Crystal; System; Theory; Remark; d_Hf-N [Å]; Distance from Hf to its nearest bonded Cl neighbour [Å]; Longest Hf–Cl bond [Å]; Minimum Hf–O bond distance to the substrate [Å]; Maximum Hf–O bond distance to the substrate [Å]; Height relative to the topmost heavy atom of the surface before adsorption [Å]
(101) surface of α-cristobalite SiO₂ with a single-silanol density of 4.9 nm⁻²; "Hf atom (in CH4Cl2HfN; bonded to N and 2 Cl, and to 2 O of the surface) of the adsorbed product of the step O-HfCl3* + MeNH2 → O-HfCl2(NHMe)* + HCl (earlier: HfCl4 binds at O-H and loses Cl as HCl), adsorption density 0.61 nm⁻²"; r²SCAN+rVV10; the product may have lower forms; 2.05; 2.34; 2.40; 1.94; 2.36; 1.3